DFT results

Cs2NaTiCl6, thin (110)-oriented layer, ~11 Å thick / SOGGA / work function φ: 3.8 eV
layered perovskite Sr2MoO4 / hybrid DFT (HSE06) / density of states within about 0.4 eV of the Fermi energy: 0.268 states/eV per atom
Al3BP3As [Pmm2], Si substituting for P (next to 2 Al and 2 B), 1 in 12 / evGW@r2SCAN / calculated maximum gap around the Fermi energy: 0.547 eV / calculated HOMO-LUMO gap: 0.547 eV
CrAl4, thin (101)-oriented layer, ~12 Å thick ({215} of the parent tetragonal lattice) / rMS-RPBEl / calculated bandgap energy: 0.0 eV
hexagonal In3P2As [P6_3mc] / DFT (PBEsol) (remark: doubtful: the gap is so narrow that the bands may be inverted) / effective mass of electrons: 0.02 m0
triclinic Ti5Mo [P-1], (110) face, 7.9 Å thick / HSEsol / density of states within about 0.2 eV of the Fermi energy: 0.860 states/eV per atom
tetragonal CrCoPt2 [P4/mmm], neutral antisite platinum on the chromium sublattice, 32-atom supercell / PBEsol+DMFT / highest long-lived on-site d-electron moment in the paramagnetic (PM) phase: 3.049 Bohr magnetons / largest instantaneous d-shell moment m_inst: 3.435 Bohr magnetons
orthorhombic BeGeN2 [Pna2_1], (010) face, 14.8 Å thick / hybrid DFT (HSE06) / γ_surf: 2.1 J/m2
orthorhombic ScIr2Ga7 [Fmmm], gallium-site mercury (4-fold site), 1 out of 21 / DFT (PBEsol) / substitution energy E_sub: 0.9 eV
La2PtSe [R-3m], (10-10) surface, 12.0 Å film / HSE03 (remark: doubtful: it includes the strain energy of another functional's geometry) / γ_surf: 1.0 J/m2
tetragonal Ca2Pt3CuGa4 [P-4m2], copper-site silver, 1 out of 4 / HISS / density of states within about 0.4 eV of the Fermi energy: 0.351 states/eV per atom
orthorhombic Ag2Cu3NiSn2 [Pmm2], neutral antisite copper on the tin sublattice (site 1 of 2), 32-atom supercell / vdW-DF2 / density of states within about 0.4 eV of the Fermi energy: 0.380 states/eV per atom
Ta3WMo2 [Cmmm] / DFT (r2SCAN) / cell parameter a: 4.642 Å / unit cell dimension b: 9.652 Å / length of lattice vector c: 4.475 Å / density: 15.22 g/cc / average nearest-neighbour interatomic distance: 2.755 Å / shortest interatomic distance: 2.754 Å
cubic Pt6AlIn [Fm-3m] / hybrid DFT (HSE06) / Hill-averaged Poisson ratio: 0.346 / isotropic aggregate V_P: 4.388 km/s / transverse acoustic velocity v_T in polycrystalline form: 2.129 km/s / Debye temperature from elastic constants: 286.5 K
Ga2Al2NP3 [P1], neutral Ga-on-P antisite (site 3 of 3), 32-atom cell, from the pure elements / PET-OMat-S (machine-learned potential) / formation enthalpy: 2.7 eV
ScZrRu2 [Fm-3m] / LDA (VWN) (remark: doubtful: the average over energy may be far from the value at the Fermi level itself, and can even change the other way) / density of states within about 0.4 eV of the Fermi energy: 0.529 states/eV per atom